Calculated properties

tungsten diphosphide (WP₂) (C2/m, No. 12), bismuth atom occupying a phosphorus lattice site (6-fold site), 1 in 24
functional: HSE06 hybrid DFT
substitution energy: 3.41 eV

indium(I) selenide (In₂Se) (P3̄m1, No. 164), lead atom occupying an indium lattice site, 1 in 18
functional: OFR2
density of states N(E) averaged over approximately EF ± 0.4 eV: 0.299 states/eV per atom

Cd₃ZnSeTe₃ (Pmm2, No. 25), aluminum atom occupying a cadmium lattice site (next to 1 Se and 3 Te), 1 in 12
functional: DFT (PBEsol)
remark: doubtful
substitution energy: 0.59 eV

Sr2NbO4 (I4/mmm), (100) surface, 6.0 Å film
functional: r2SCAN meta-GGA
density of states N(E) averaged over approximately EF ± 0.2 eV: 0.380 states/eV per atom

NpOS (P4/nmm, No. 129)
functional: PBEsol+SOC
net magnetization: 0.89 μ_B/atom

Ca-Mg-Ag compound Ca₄MgAg₅ (P4/mmm, No. 123), hafnium atom occupying a calcium lattice site (8-fold site), 1 in 16
functional: DFT (PBEsol)
substitution energy: 0.92 eV

Cr-Mn-Co compound CrMn₂Co (P4/mmm, No. 123)
functional: optPBE-vdW
remark: doubtful
net magnetization: 1.21 μ_B/atom

Hg₂ZnO₃ (mercury zinc oxide) (Cmc2₁, No. 36)
functional: DFT (PBEsol)
bulk modulus B: 106 GPa

vanadium(III) sulfide (V₂S₃) (R3̄c, No. 167), (112̄0)-oriented surface, 8.4 Å film
functional: HISS
net magnetization: 0.80 μ_B/atom

Cu3Si2 (R-3m)
functional: AM05
remark: doubtful: it includes the strain energy of another functional's geometry
E_form: 0.00 eV per atom

ordered Cd₀.₅Zn₀.₅Te (R3m, No. 160)
functional: r²SCAN0
theoretical largest energy gap near the Fermi level: 2.649 eV
theoretical highest occupied to lowest unoccupied eigenvalue gap: 2.649 eV

Sc-Hf-Zn compound ScHf₃Zn₈ (P3m1, No. 156), neutral hafnium vacancy (next to 4 Hf and 12 Zn), 36-atom cell, from the pure elements
functional: DFT (PBEsol)
formation energy: 1.98 eV

Hf₂Mo₃Si₄ (hafnium molybdenum silicide) (P2₁/c, No. 14), (010)-oriented surface, 6.7 Å film
functional: DFT (PBEsol)
surface energy σ: 2.53 J/m²

Cu2OCl2 (Fddd), S substituting for O, 1 in 6
functional: DFT (PBEsol)
substitution energy: 1.10 eV

Ti₅V₃C₂N₂ (Cm, No. 8)
functional: DFT (PBEsol)
mean atomic volume: 11.7 A^3/atom

Ga₃AlP₂Sb₂ (Pmm2, No. 25), neutral antimony vacancy (next to 4 Ga), 32-atom cell
functional: MS-PBEl
theoretical highest occupied to lowest unoccupied eigenvalue gap: 0.000 eV